compound; system; functional; remark; energy at the Si site in bulk Si0.25Ge0.75 relative to the main interface site [eV]; energy on the substitutional site in the first atomic layer of Ge relative to the main interface site [eV]; E_rel (substitutional, Ge atomic layer 2, main interface site = 0) [eV]; energy of the substitutional solute deep inside the Ge region, relative to the primary interface site [eV]
In in place of Ge or Si at the interface of Ge on Si0.25Ge0.75(001); 1.59×10¹⁴ per cm²; hybrid DFT (HSE06); the alloy is an ordered stand-in; 0.11; 0.02; 0.00; -0.02